Simulation summary

At the HSE06 hybrid DFT level, orthorhombic Pt$_3$ZnO$_6$ (space group Cmmm) shows a calculated least direct gap of 1.28 eV, a calculated band gap with spin-orbit coupling of 1.11 eV and a calculated least direct gap with spin-orbit coupling of 1.12 eV. At the r2SCAN meta-GGA level, LiRa2AtO6 (space group Fm-3m) shows a nearest neighbours (At–O) of 2.00 Å, a nearest neighbours (Li–O) of 2.25 Å and a nearest neighbours (Ra–O) of 3.01 Å. According to r2SCAN meta-GGA, monoclinic Rh$_2$Sr$_2$Sb (space group C2/c) has a bulk modulus of 69 GPa. According to r2SCAN meta-GGA, orthorhombic Zn$_3$Cu$_2$Sr (space group Cmcm) has an interband ε2 (3 eV) of 7.3 and an interband ε2 (5 eV) of 4.0.